{"compound": "tantalum(IV) selenide", "space_group": "P-6m2", "method": "optB88-vdW", "electronic density of states near the Fermi level (within about 0.4 eV) [states/eV per atom]": 0.660}